According to HSE06 on r²SCAN+rVV10 geometries, (Ga, Lu)-codoped AlN in the rocksalt structure (16.7% and 16.7% of cation sites, respectively) (fully relaxed Al32Ga8Lu8N48 supercell, one special quasi-random structure) (remark: not checked against measurements) has a valence band offset relative to the wurtzite phase (anion-aligned) of 0.77 eV and a ΔE_c relative to wurtzite (anion-aligned) of 0.31 eV.
At the DFT (r2SCAN) level, substitutional Ni on the Ru sublattice at the Σ9 (221)/[1-10] STGB in CsCl-type RuAl (solute on the Ru site 1.3 Å away from the interface plane, boundary area of 0.80 nm² per solute atom) (remark: not checked against measurements) shows a segregation energy from substitutional solution in the RuAl bulk (negative when the solute is bound) of 0.07 eV.